Calculated properties

orthorhombic NaCd₂AlF₈ in Cmmm by DFT-r2SCAN => calculated bandgap energy 4.98 eV